Calculated properties

1. cubic Cs₂LiRuC₆N₆ (No. 225): AM05 magnetic moment 0.06 μB per atom
2. Ta3Co2Mo4 (P-3m1), on the lattice of Ta3W2Mo4: r²SCAN magnetic moment 0.48 μB per atom